DFT results

| formula | space group | functional | result |
|---|---|---|---|
| FrRhF4 | #15 | DFT-r2SCAN | dNN(Rh–F) 1.96 Å; dNN(Fr–F) 3.00 Å |
| Sr2LaTa3O11 | Immm | DFT-r2SCAN | avg. Bader vol. (Sr) 17.8 Å^3; avg. Bader vol. (La) 17.5 Å^3; avg. Bader vol. (Ta) 9.1 Å^3; avg. Bader vol. (O) 14.8 Å^3 |
| Ta2BeP | #11 | DFT-r2SCAN | EFG tensor eigenvalue Vzz for Be -0.20 ×10²¹ V/m²; Be-site field-gradient asymmetry parameter 0.98; modulus of the beryllium nuclear quadrupole coupling e²Qq/h 0.259 MHz; highest NQR transition frequency for Be 0.149 MHz; EFG tensor eigenvalue Vzz for P -0.73 ×10²¹ V/m²; P-site field-gradient asymmetry parameter 0.79 |
| NbNiPd2 | #59 | DFT-r2SCAN | dNN(Nb–Ni) 2.65 Å; dNN(Nb–Pd) 2.66 Å |
| kasolite (PbUSiO6·H2O) | - | r²SCAN + spin-orbit coupling | spin-orbit-induced spin splitting in the valence band 0.00 meV; valence-band spin-splitting coefficient α 0.00 eV Å; SOC-induced conduction-band spin splitting 0.00 meV; SOC-induced spin-splitting parameter α (conduction band) 0.00 eV Å |
| CoSn4 | #123 | DFT-r2SCAN | E_form 0.1 eV atom⁻¹ |
| BaSrLaWO6 | #2 | r²SCAN+U | onset of opposite-spin states below the top of the valence band 2.39 eV; opposite-spin conduction band edge above the CBM 0.29 eV |
| VCr2Fe | #216 | DFT-r2SCAN | imaginary dielectric function ε2 (interband only) at 3 eV 18; imaginary dielectric function ε2 (interband only) at 5 eV 11 |
| Pd2TiTe6 | #12 | r²SCAN+rVV10 | imaginary dielectric function ε2 (interband only) at 3 eV 13; imaginary dielectric function ε2 (interband only) at 5 eV 4.2 |
| Y2IrPd3Ge4 | P-4m2 | DFT-r2SCAN | (ρλ)_max (worst transport axis) 16.9 ×10⁻¹⁶ Ω m² |
| C15H14N2O6 | #2 | r²SCAN+rVV10 | mean Bader effective charge QB of C 0.31 e; mean Bader effective charge QB of H 0.15 e; mean Bader effective charge QB of O -0.98 e; mean Bader effective charge QB of N -0.47 e |
| Tl3RhO3 | #11 | r²SCAN+rVV10 | thallium 6s density of states at the Fermi energy per eV per thallium atom 0.011; thallium 6p density of states at the Fermi energy per eV per thallium atom 0.029; rhodium 4d density of states at the Fermi energy per eV per rhodium atom 0.13; oxygen 2p density of states at the Fermi energy per eV per oxygen atom 0.029 |
| BiGaTe3 | #11 | r²SCAN+rVV10 | modulus of the gallium nuclear quadrupole coupling e²Qq/h 19.1 MHz; highest NQR transition frequency for Ga 9.56 MHz |
| Suzuki-type Na6FeCl8 | - | r²SCAN+U | maximum local spin magnetic moment μ_spin within a sphere 3.64 Bohr magnetons |
| Y3Zn | #71 | DFT-r2SCAN | E_form -0.2 eV atom⁻¹ |
| Co2Sn3 | #194 | DFT-r2SCAN | modulus of elasticity in shear 52.4 GPa; Young's modulus (Y) 133 GPa; transverse contraction ratio 0.27; density 8.35 g/cm3; modulus of hydrostatic compression 94.3 GPa; universal anisotropy factor AU 0.24 |
| Cs2ZrAs2 | #72 | r²SCAN+rVV10 | EFG tensor eigenvalue Vzz for Cs -5.54 ×10²¹ V/m²; Cs-site field-gradient asymmetry parameter 0.79; modulus of the cesium nuclear quadrupole coupling e²Qq/h 0.460 MHz; highest NQR transition frequency for Cs 0.092 MHz; EFG tensor eigenvalue Vzz for Zr -10.2 ×10²¹ V/m²; Zr-site field-gradient asymmetry parameter 0.07 |
| Mn2GaCr3O8 | #166 | r²SCAN+U | onset of opposite-spin states below the top of the valence band 0.20 eV; opposite-spin conduction band edge above the CBM 0.20 eV |
| Ba3HfNb4O15 | P4bm | DFT-r2SCAN | me* 1.30 mₑ |
| LaGa4Al | #63 | DFT-r2SCAN | mean Bader effective charge QB of La 1.38 e; mean Bader effective charge QB of Ga -0.59 e; mean Bader effective charge QB of Al 0.99 e |
| LaAu(CO3)2 | #15 | r²SCAN shifted to the HSE06 gap | long-wavelength refractive index 1.80; optical permittivity ε_opt 3.23; real refractive index (589 nm) 1.83; birefringence in the long-wavelength limit 0.100; optical birefringence at 589 nm 0.106; Abbe number 39 |
| V2WCr | #71 | DFT-r2SCAN | plasma energy 6.35 eV; rms Fermi velocity ⟨v_F²⟩^(1/2) 4.58 ×10⁵ m/s; ρ0 × λ 6.29 ×10⁻¹⁶ Ω m²; lowest Drude plasma frequency 5.70 eV; largest principal plasma frequency 6.81 eV; resistivity–mean free path product along the best axis 5.75 ×10⁻¹⁶ Ω m² |
| La4Ru2Au | Cc | DFT-r2SCAN | DOS at the Fermi level 0.61 per eV per atom |
| CaReN3 | C2/c | DFT-r2SCAN | me* 2.50 mₑ |
| Hf6NiIr5 | Immm | DFT-r2SCAN | Hf 5d electron count per atom (filled states) 3.0; centre of gravity of the occupied Hf 5d states with respect to the Fermi energy -3.55 eV; Ni 3d electron count per atom (filled states) 8.9; centre of gravity of the occupied Ni 3d states with respect to the Fermi energy -2.05 eV; Ir 5d electron count per atom (filled states) 7.9; centre of gravity of the occupied Ir 5d states with respect to the Fermi energy -3.71 eV |
| trigonal Ge2Sb2Te5 | - | r²SCAN+rVV10 | valence-band hole effective mass within the ab plane 0.060 mₑ; effective mass of holes in the c direction 0.96 mₑ |
| Ba2PdZn6Al | #166 | DFT-r2SCAN | DOS at the Fermi level 0.48 per eV per atom |
| LiDyS2 | #166 | DFT-r2SCAN | EFG tensor eigenvalue Vzz for Li 0.024 ×10²¹ V/m²; Li-site field-gradient asymmetry parameter 0.00; modulus of the lithium nuclear quadrupole coupling e²Qq/h 0.023 MHz; highest NQR transition frequency for Li 0.012 MHz; EFG tensor eigenvalue Vzz for S -0.28 ×10²¹ V/m²; S-site field-gradient asymmetry parameter 0.00 |
| V2WSe6 | #12 | r²SCAN+rVV10 | vanadium 3d density of states at the Fermi energy per eV per vanadium atom 0.55; tungsten 5d density of states at the Fermi energy per eV per tungsten atom 0.33; selenium 4p density of states at the Fermi energy per eV per selenium atom 0.13 |
| La4Zn2In | #166 | DFT-r2SCAN | mean Bader effective charge QB of La 0.93 e; mean Bader effective charge QB of Zn -1.33 e; mean Bader effective charge QB of In -1.07 e |
| BaPd2SnBi | #11 | r²SCAN+rVV10 | modulus of elasticity in shear 16.7 GPa; Young's modulus (Y) 46.7 GPa; transverse contraction ratio 0.40; density 8.97 g/cm3; modulus of hydrostatic compression 75.5 GPa; universal anisotropy factor AU 5.0 |
| Cs2NaAlSb2 | #72 | r²SCAN+rVV10 | EFG tensor eigenvalue Vzz for Sb -14.1 ×10²¹ V/m²; Sb-site field-gradient asymmetry parameter 0.32; modulus of the antimony nuclear quadrupole coupling e²Qq/h 185 MHz; highest NQR transition frequency for Sb 54.4 MHz |